First-principles data

Calculations on a Zn atom (neighbours O at 1.82, 1.84 and 2.01 Å; nearest metal Zn at 2.90 Å; 2.44 Å from the defect) at an O vacancy (charge +2; the missing O was bonded to 2 Ga and 2 Zn; nearest metals Zn at 2.1 Å, Ga at 2.3 Å, Ga at 2.4 Å, Zn at 2.4 Å and Ga at 2.9 Å) in low-density amorphous InGaZnO4 (5.53 g/cm³) with LAK on r2SCAN geometries (remark: such values missed their lab check; a learned potential made the glass; the sign means little, as η is near 1) yield a ⁶⁷Zn quadrupole coupling constant (C_Q) of 50.1 MHz and an EFG tensor asymmetry of 0.85.
Calculations on 1,3-dimethylimidazol-2-ylidene adsorbed on α-cristobalite SiO2(101) with 4.9 single silanols per nm² (coverage 0.61 per nm², reacted: C5H9N2 (with H from the surface, unbound)) with rev-vdW-DF2//r2SCAN+rVV10 (remark: the same calculation in r2SCAN+rVV10 missed its lab check) yield an adsorption energy with surface reaction, referenced to the gas-phase molecule (exothermic negative) of -1.75 eV.